Calculated properties

| Compound | Symmetry | Case | Method | Remark | Result |
|---|---|---|---|---|---|
| SnSi7 | Pm | +0.75% biaxial strain in the (100) plane | GFN1-xTB (tight binding) | - | lowest optical phonon frequency at Γ (imaginary shown as negative) 45.47 cm^-1 |
| PbTi2ZrS6 | P4/mmm | - | PET-OMAD-S (machine-learned potential) | - | lowest optical phonon frequency at Γ (imaginary shown as negative) -221.6 cm^-1 |
| Ta3NbGe4 | Pmmm | - | PET-OMat-S (machine-learned potential) | - | lowest optical phonon frequency at Γ (imaginary shown as negative) -76.47 cm^-1 |
| RuMn3Te8 | R-3 | - | PET-OMat-S (machine-learned potential) | - | lowest optical phonon frequency at Γ (imaginary shown as negative) 73.14 cm^-1 |
| SnSiO4 | Cmmm | -2% biaxial strain in the (001) plane | r2SCAN | - | lowest optical phonon frequency at Γ (imaginary shown as negative) 136.2 cm^-1; average high-frequency dielectric constant 3.698 |
| V2Te3 | R-3 | - | PET-OMat-S (machine-learned potential) | - | lowest optical phonon frequency at Γ (imaginary shown as negative) -37.41 cm^-1 |
| Pb2SeTe | R-3m | +1% biaxial strain in the (0001) plane | GFN1-xTB (tight binding) | - | lowest optical phonon frequency at Γ (imaginary shown as negative) -52.05 cm^-1 |
| 1T-TiSe2 | P-3m1 | -3.6% biaxial strain in the (0001) plane, other dimensions held | LDA | - | lowest optical phonon frequency at Γ (imaginary shown as negative) 147.7 cm^-1 |
| Cd2SSe | P3m1 | -0.75% uniaxial strain along [0001] | PET-OMAD-S (machine-learned potential) | - | lowest optical phonon frequency at Γ (imaginary shown as negative) 35.81 cm^-1 |
| Cs2HfVBr6 | P-3m1 | - | PET-OMat-S (machine-learned potential) | - | lowest optical phonon frequency at Γ (imaginary shown as negative) -112.2 cm^-1 |
| Al4SbPAs2 | Pm | - | r2SCAN | - | lowest optical phonon frequency at Γ (imaginary shown as negative) 62.93 cm^-1 |
| AuCuSnBi | P2/m | - | MACE-MPA-0 (machine-learned potential) | - | lowest optical phonon frequency at Γ (imaginary shown as negative) 29.78 cm^-1 |
| ZrTi2PtSi4 | Pm | - | PET-OMat-S (machine-learned potential) | - | lowest optical phonon frequency at Γ (imaginary shown as negative) 58.37 cm^-1 |
| In2Al4NAs5 | P3m1 | - | PET-MAD-S 1.6 (machine-learned potential) | - | lowest optical phonon frequency at Γ (imaginary shown as negative) 35.39 cm^-1 |
| ScAl3C3 | P-6m2 | - | r2SCAN | - | lowest optical phonon frequency at Γ (imaginary shown as negative) 109.0 cm^-1 |
| In6ClBr5 | C2/m | - | SevenNet-l3i5 (machine-learned potential) | - | lowest optical phonon frequency at Γ (imaginary shown as negative) -47.13 cm^-1 |
| SiPN3 | Amm2 | - | PET-OMat-S (machine-learned potential) | - | lowest optical phonon frequency at Γ (imaginary shown as negative) 77.36 cm^-1 |
| MgZn5Se3Te3 | P3m1 | +1.12% shear strain between [11-20] and [0001] | CHGNet 0.3.0 (machine-learned potential) | - | lowest optical phonon frequency at Γ (imaginary shown as negative) 11.32 cm^-1 |
| TiSi | Cmmm | -1% biaxial strain in the (010) plane | PBEsol | - | lowest optical phonon frequency at Γ (imaginary shown as negative) 138.4 cm^-1 |
| Al2CS | R3m | +1% uniaxial strain along [11-20] | PBE | - | lowest optical phonon frequency at Γ (imaginary shown as negative) 148.2 cm^-1 |
| BaIn2 | P4/nmm | -1.5% uniaxial strain along [110] | PBEsol | doubtful | lowest optical phonon frequency at Γ (imaginary shown as negative) 51.32 cm^-1 |
| HfZrO4 | P-4m2 | - | PBE | doubtful | lowest optical phonon frequency at Γ (imaginary shown as negative) 54.34 cm^-1 |
| InGaScAlS6 | Cm | - | SevenNet-0 (machine-learned potential) | - | lowest optical phonon frequency at Γ (imaginary shown as negative) 62.44 cm^-1 |
| TaTiSi2 | Cmmm | -3% biaxial strain in the (001) plane | PET-OMat-S (machine-learned potential) | - | lowest optical phonon frequency at Γ (imaginary shown as negative) -53.68 cm^-1 |
| GaAlAs2 | P3m1 | +2% biaxial strain in the (0001) plane, other dimensions held | SevenNet-0+D3(BJ) (machine-learned potential) | - | lowest optical phonon frequency at Γ (imaginary shown as negative) 73.60 cm^-1 |
| Rb5CuSe3 | P-62m | +2% biaxial strain in the (11-20) plane | PET-OMat-S (machine-learned potential) | - | lowest optical phonon frequency at Γ (imaginary shown as negative) 28.26 cm^-1 |
| TaP | P63/mmc | at 7.5 GPa | MACE-MPA-0 (machine-learned potential) | - | lowest optical phonon frequency at Γ (imaginary shown as negative) 108.7 cm^-1 |
| TaNb3S8 | Cmmm | - | MACE-MPA-0 (machine-learned potential) | - | lowest optical phonon frequency at Γ (imaginary shown as negative) 66.27 cm^-1 |
| Mg2HgTe3 | Imm2 | - | PET-OMat-S (machine-learned potential) | - | lowest optical phonon frequency at Γ (imaginary shown as negative) 28.91 cm^-1 |
| δ′-NbN | - | +0.8% uniaxial strain along [0001] | PET-MAD-S 1.6 (machine-learned potential) | - | lowest optical phonon frequency at Γ (imaginary shown as negative) 175.4 cm^-1 |
| Ni2Mo | P63/mmc | - | PET-OMat-S (machine-learned potential) | - | lowest optical phonon frequency at Γ (imaginary shown as negative) 79.72 cm^-1 |
| GeTiO4 | F-43m | -1.5% biaxial strain in the (001) plane | PBE | - | lowest optical phonon frequency at Γ (imaginary shown as negative) -75.42 cm^-1; average high-frequency dielectric constant 2.650; n∞ (orientational average) 1.628; signed birefringence (nε − nω) 0.025 |